Calculated properties

TiPt4Au4 [#8]
functional: r2SCAN
mean distance from Pt to its 12 nearest neighbours: 2.840 Å
mean distance from Au to its 12 nearest neighbours: 2.855 Å

PdFePt5 [#8]
functional: PBEsol
mean distance from Pt to its 12 nearest neighbours: 2.746 Å
mean distance from Fe to its 12 nearest neighbours: 2.705 Å

Ti2CuAlPt [#38]
functional: PBEsol
mean distance from Pt to its 12 nearest neighbours: 2.747 Å

FeCoNi3Pt3 [#12]
functional: r2SCAN
mean distance from Pt to its 12 nearest neighbours: 2.632 Å
mean distance from Ni to its 12 nearest neighbours: 2.632 Å

Ru2Cu7PtAl4 [#38]
functional: r2SCAN
mean distance from Pt to its 12 nearest neighbours: 2.685 Å

PdFe4Pt2 [#8]
functional: PBEsol
mean distance from Pt to its 12 nearest neighbours: 2.657 Å
mean distance from Fe to its 12 nearest neighbours: 2.638 Å

Co4Pt3Mn2 [#12]
functional: PBEsol
mean distance from Pt to its 12 nearest neighbours: 2.638 Å

Co4FePtNi12 [#2]
functional: PBEsol
mean distance from Pt to its 12 nearest neighbours: 2.517 Å

CoPtCu4Al [#6]
functional: PBEsol
mean distance from Pt to its 12 nearest neighbours: 2.619 Å
mean distance from Co to its 12 nearest neighbours: 2.613 Å

Zr4Pd3PtGe4 [Pm]
functional: r2SCAN
mean distance from Pt to its 12 nearest neighbours: 2.881 Å
mean distance from Pd to its 12 nearest neighbours: 2.884 Å

PdRh2PtAg2 [C2/m]
functional: r2SCAN
mean distance from Pt to its 12 nearest neighbours: 2.772 Å
mean distance from Pd to its 12 nearest neighbours: 2.768 Å